Compound  Symmetry  Theory  Remark  Result
(11-1)-oriented monocalcium silicate surface  C2/c, #15  r2SCAN  perhaps lowered by a distortion  surface energy γ 0.8 J/m^2
Zn2MgSe3  Cc, #9  a photovoltaic cell's simulation (drift-diffusion, with HSE06's gap and AMSET on r²SCAN's bands)  -  power conversion efficiency under 450 nm laser illumination 64.0 %; FF under 450 nm laser irradiation 84 %; zero-bias spectral responsivity (SR) at a laser wavelength of 450 nm 345 mA/W; open-circuit photovoltage under laser excitation at 450 nm 2.20 V